DFT results

amorphous oxide with a metal composition of In:Ga:Zn = 1:3:2, O atom (bonded to 1 Ga and 2 Zn; 3.91 Å from the defect) at interstitial H (charge +1; as a hydroxyl; nearest metals Ga at 2.3 Å, Zn at 2.4 Å, Zn at 2.7 Å, Zn at 2.7 Å and Ga at 3.2 Å)
functional: LAK on r²SCAN geometries
remark: such values missed their lab check; a learned potential made the glass
¹⁷O QCC (C_Q): 5.70 MHz

amorphous phase of InGaZnO4 (270 K/ps quench), O atom (bonded to 1 In, 1 Ga and 2 Zn; 3.57 Å from the defect) at interstitial H (charge -1; as a hydroxyl; nearest metals Ga at 2.3 Å, Ga at 2.3 Å, Zn at 2.4 Å, Zn at 2.5 Å and In at 3.2 Å)
functional: LAK on r²SCAN geometries
remark: such values missed their lab check; a learned potential made the glass; metals trap two of the electrons, and in HSE06 such forms are almost never as stable as charge +1; includes a lasting rearrangement of the glass
¹⁷O QCC (C_Q): 1.43 MHz

amorphous In-Ga-Zn oxide (In:Ga:Zn = 3:1:2), O atom (of a hydroxyl; neighbours Zn at 2.05 Å (which has 4 O), In at 2.39 Å (4 O), In at 2.64 Å (6 O); H at 0.977 Å; 0.98 Å from the defect) at interstitial H (charge -1; as a hydroxyl; nearest metals Zn at 2.3 Å, Zn at 2.5 Å, In at 2.6 Å, In at 2.6 Å and In at 2.9 Å)
functional: r²SCAN
remark: such values missed their lab check; a learned potential made the glass; it may ionize in a larger cell; metals trap two of the electrons, and in HSE06 such forms are almost never as stable as charge +1
¹⁷O QCC (C_Q): -5.57 MHz
electric field gradient asymmetry parameter: 0.73

amorphous oxide with a metal composition of In:Ga:Zn = 1:1:2, O atom (bonded to 4 Zn; 3.12 Å from the defect) at an O vacancy (charge +2; the missing O was bonded to 2 Ga and 1 Zn; nearest metals Ga at 2.1 Å, Zn at 2.4 Å, Zn at 3.1 Å, Ga at 3.2 Å and Zn at 3.5 Å)
functional: HSE06 on r²SCAN geometries
remark: such values missed their lab check; a learned potential made the glass
¹⁷O QCC (C_Q): -2.77 MHz

amorphous In-Ga-Zn oxide (In:Ga:Zn = 1:4:1), O atom (bonded to 1 In and 2 Ga; 2.84 Å from the defect) at an O vacancy (charge 0; the missing O was bonded to 1 In and 2 Ga; nearest metals Ga at 1.6 Å, Ga at 1.7 Å, In at 2.0 Å, Ga at 3.0 Å and Ga at 3.3 Å)
functional: LAK on r²SCAN geometries
remark: such values missed their lab check; a learned potential made the glass
¹⁷O QCC (C_Q): 5.21 MHz

amorphous In2O3, O atom (bonded to 4 In; 2.95 Å from the defect) at interstitial H (charge -1; as a hydroxyl; nearest metals In at 2.6 Å, In at 2.7 Å, In at 3.0 Å, In at 3.1 Å and In at 3.2 Å)
functional: r²SCAN
remark: such values missed their lab check; a learned potential made the glass; it may ionize in a larger cell; metals trap two of the electrons, and in HSE06 such forms are almost never as stable as charge +1; includes a lasting rearrangement of the glass
¹⁷O QCC (C_Q): -1.06 MHz
electric field gradient asymmetry parameter: 0.86

amorphous Ga-Zn mixed oxide with a molar Ga-to-Zn ratio of 1:5, O atom (bonded to 4 Zn at 1.93 to 2.02 Å) (the lower in coupling of 2 such), melt-quench model no. 2, without defects
functional: r²SCAN with semicore states
remark: such values missed their lab check; a learned potential made the glass; the sign means little, as η is near 1
¹⁷O QCC (C_Q): -1.87 MHz

amorphous In-Ga-Zn oxide (In:Ga:Zn = 4:1:1), O atom (of a hydroxyl; neighbours Ga at 1.84 Å (which has 4 O), In at 2.20 Å (6 O); H at 0.967 Å; 0.97 Å from the defect) at interstitial H (charge -1; as a hydroxyl; nearest metals Ga at 2.5 Å, Zn at 2.7 Å, In at 2.7 Å, Zn at 3.1 Å and In at 3.2 Å)
functional: HSE06 on r²SCAN geometries
remark: such values missed their lab check; a learned potential made the glass; it may ionize in a larger cell; metals trap two of the electrons, and in HSE06 such forms are almost never as stable as charge +1; the sign means little, as η is near 1
¹⁷O QCC (C_Q): 7.40 MHz
electric field gradient asymmetry parameter: 1

amorphous Ga-Zn mixed oxide with a molar Ga-to-Zn ratio of 1:1, O atom (bonded to 1 Ga and 2 Zn; 2.94 Å from the defect) at interstitial H (charge +1; as a hydroxyl; nearest metals Zn at 2.4 Å, Zn at 2.4 Å, Zn at 2.5 Å, Ga at 2.6 Å and Ga at 2.7 Å)
functional: r²SCAN
remark: such values missed their lab check; a learned potential made the glass; includes a lasting rearrangement of the glass
¹⁷O QCC (C_Q): 5.24 MHz
electric field gradient asymmetry parameter: 0.58

amorphous oxide with a metal composition of In:Ga:Zn = 2:1:1, O atom (bonded to 1 In and 2 Ga; 3.60 Å from the defect) at interstitial H (charge +1; as a hydroxyl; nearest metals Ga at 2.5 Å, In at 2.7 Å, In at 3.0 Å, In at 3.3 Å and Zn at 3.5 Å)
functional: HSE06 on r²SCAN geometries
remark: such values missed their lab check; a learned potential made the glass
¹⁷O QCC (C_Q): 5.29 MHz

amorphous In-Zn oxide (In:Zn = 2:1), O atom (bonded to 2 In and 2 Zn; 2.78 Å from the defect) at an O vacancy holding two H (charge +2; as one H on metal and a hydroxyl; the missing O was bonded to 2 In and 2 Zn; nearest metals In at 2.0 Å, Zn at 2.1 Å, In at 2.7 Å, Zn at 3.3 Å and Zn at 3.4 Å)
functional: r²SCAN
remark: such values missed their lab check; a learned potential made the glass
¹⁷O QCC (C_Q): -2.07 MHz
electric field gradient asymmetry parameter: 0.71

amorphous In-Zn mixed oxide with a molar In-to-Zn ratio of 1:3, O atom (bonded to 3 In and 1 Zn at 1.99 to 2.38 Å), melt-quench model no. 2, without defects
functional: HSE06 on r²SCAN geometries
remark: such values missed their lab check; a learned potential made the glass
¹⁷O QCC (C_Q): 1.61 MHz

amorphous Ga-Zn mixed oxide with a molar Ga-to-Zn ratio of 2:1, O atom (bonded to 2 Ga and 1 Zn; 3.95 Å from the defect) at an O vacancy (charge +2; the missing O was bonded to 2 Ga and 1 Zn; nearest metals Zn at 2.6 Å, Ga at 2.9 Å, Ga at 3.0 Å, Ga at 3.1 Å and Ga at 3.2 Å)
functional: r²SCAN
remark: such values missed their lab check; a learned potential made the glass
¹⁷O QCC (C_Q): 5.03 MHz
electric field gradient asymmetry parameter: 0.62

amorphous In-Ga-Zn oxide (In:Ga:Zn = 1:1:4), O atom (bonded to 1 Ga and 2 Zn at 1.81 to 2.02 Å), defect-free, quenched sample 2
functional: LAK on r²SCAN geometries
remark: such values missed their lab check; a learned potential made the glass
¹⁷O QCC (C_Q): -4.05 MHz